Simulation summary

r2SCAN gives N diffusion along the Σ9 (114)[1-10] symmetric tilt grain boundary in bcc W (remark: this method missed its lab check) a ΔE for moving the solute from its most stable bulk W site to the segregation site (negative = downhill) of -2.62 eV.